According to Stillinger-Weber (force field), Cd2HgSeTe2 (space group Imm2) has a bulk modulus of 46 GPa. According to PET-OMat-S (machine-learned potential), ordered Zr0.4Hf0.6N (space group R-3m) has a bulk modulus of 246 GPa. In experiments on Se (P3221), the bulk modulus is 8.3 GPa (298 K). According to PBE+D3(BJ), trigonal Se (space group P3221) has a bulk modulus of 29 GPa. At the PET-OMat-S (machine-learned potential) level, MnCdS2 (space group C2/m) shows a bulk modulus of 73 GPa. At the PET-OMat-S (machine-learned potential) level, Al2NP (space group P3m1) shows a bulk modulus of 105 GPa. According to PET-OMat-S (machine-learned potential), Ni3FeMn2 (space group Pmmm) has a bulk modulus of 138 GPa. At the PBE level, NiPtK4H4 (space group P4/mmm) shows a bulk modulus of 18 GPa. At the SevenNet-0 (machine-learned potential) level, YBi2 (space group Cmce) shows a bulk modulus of 54 GPa. At the SevenNet-l3i5 (machine-learned potential) level, SnCd2GeO6 (space group R3) shows a bulk modulus of 152 GPa. According to MACE-MPA-0 (machine-learned potential), Ru2SrBaO6 (space group Amm2) has a bulk modulus of 144 GPa. According to AM05, ordered BeTe0.5S0.5 (space group P-4m2) has a bulk modulus of 77 GPa. At the PET-OMAD-S (machine-learned potential) level, InAuAl2P4 (space group Pmm2) shows a bulk modulus of 81 GPa.